Computed values

Q: What does PET-OMAD-S (machine-learned potential) give for trigonal AuB (P-3m1)?
A: The mean atomic volume is 12.2 Å³ per atom.

Task: estimate the r²SCAN result for tetragonal As2CoLaNi (I-4m2) (uniaxially strained by -1% along [001]) (remark: doubtful: it relaxed to a cell whose proportions differ from the given one's by over 8%).
Answer: mean atomic volume 17.7 Å³ per atom

Q: What does EAM (force field) give for TiTaMo6 (Amm2)?
A: The arithmetic mean of the Voigt and Reuss shear moduli is 104.0 GPa, the VRH-averaged elastic modulus E is 270.9 GPa, the Poisson's ratio from the Hill-averaged bulk and shear moduli is 0.302, the polycrystalline longitudinal sound velocity is 5.939 km/s, the v_t (polycrystal) is 3.164 km/s and the Debye temperature (elastic) is 417.1 K.

Q: What does N12 give for monoclinic Cd4S3Te (Cm)?
A: The mean atomic volume is 27.1 Å³ per atom.